Crystal  Case  Theory  Remark  H passivation (binding) energy vs. interstitial H at 5.7 Å depth in amorphous Si3N4, EC − EF = 0 in Al0.25Ga0.75N, positive if bound [eV]
an N dangling bond (backed by two Si and one Ga) with added H near the interface of Si3N4 on the polar faces of Al0.25Ga0.75N  1.4 Å into the amorphous Si3N4 from interface 1, the metal face, (0001), of Al0.25Ga0.75N against Si3N4  HSE  one site in one model; a lower structure may be missing; the defect moves or rebonds away from this site; not checked against measurements  -1.32